First-principles data

1. clean Si(001)-(2×1) with one P substituted at the closest like top-layer site that is not bonded to the reaction site, reaction AsH3(g) → AsH2* + H* (dissociative adsorption) at the two atoms of one dimer (bare Si and bare Si), 2.36 nm² surface cell: r2SCAN+rVV10 d_As-Si (new bond, final state) 2.38 Å, d_H-Si (new bond, final state) 1.49 Å
2. m-HfO$_{2}$ (010) slab in vacuum (P21/c, 6 cation layers), bare surfaces: r2SCAN+rVV10 (remark: not checked against measurements) average net cation charge from Bader analysis in cation layer 1 from the surface, mean of both surfaces 2.61 e, average net cation charge from Bader analysis in cation layer 2 from the surface, mean of both surfaces 2.64 e, average net cation charge from Bader analysis in cation layer 3 from the surface, mean of both surfaces 2.65 e
3. clean W(110) surface, reaction Ru(EtCp)2 → C14H17Ru* + H* (by C-H scission; Ru(EtCp)2 = bis(ethylcyclopentadienyl)ruthenium) at a full inhibitor layer of 3-hexyne (bound by hexyne → C6H9* + ½ H2; 3.4 per nm²), cell footprint 1.48 nm², gas pressure set to 10 Pa: transition-state theory on rev-vdW-DF2//r2SCAN+rVV10 (remark: not checked against measurements; an unconfirmed saddle; with estimated vibrations) E$_{a}$(from adsorbed state, 250 °C) in the Arrhenius rate law 1.72 eV, log10 of the forward rate constant from the adsorbed state (s⁻¹) at 250 °C -4.0, decadic logarithm of the reverse reaction rate constant, k in s⁻¹, at 250 °C 8.0, log10 of the fraction of impinging molecules that react at 250 °C -16.8
4. hydrolytic Si–N scission mediated by aqueous H$_{3}$PO$_{4}$ in a SiF$_{3}$-NH$_{2}$ cluster representing silicon nitride, 3 extra explicit H2O, [etchant] = 1 M, associative pathway: ωB97M-V/C-PCM//B3LYP-D4 (remark: this method missed its lab check; in ωB97M-V/SMD it lies below a neighboring minimum, so is no barrier from that side) relative Gibbs energy of TS2 (2 H transfers, 25 °C, separated reactants = 0) 31.2 kJ/mol